When Hf3ZrC2N2 (R3m) is calculated with HSE06, the N(E) within ~0.4 eV of E$_{F}$ is 0.191 states/eV per atom. We ran HSE12 on an atomically thin sheet of Hf$_{3}$Zr$_{2}$SSe$_{9}$ (Cm) (1 layer) and found that its valence band maximum below the vacuum level is 6.3 eV. When a sheet of TcCl3 (C2/m) (1 layer) is calculated with r2SCAN+D3(BJ), the cleaving energy is 0.2 J/m². We ran r2SCAN+rVV10 on the (100) Sc$_{4}$Ge$_{2}$O surface (I4/mmm) (6.2 Å film) and found that its WF is 3.5 eV.